First-principles data

compound	symmetry	case	functional	result	experiment
Mg3N2	P63/mmc	P substituting for N (6-fold site), 1 in 28	HSE	theoretical widest gap near the Fermi level 2.486 eV; theoretical gap between filled and empty levels 2.486 eV	undoped Mg3N2 (anti-bixbyite, Ia-3): band gap = 2.8 eV
Pb3SnSe4	I4/mmm, No. 139	(100) surface, 9.1 Å thick	r²SCAN	electron affinity 3.62 eV	-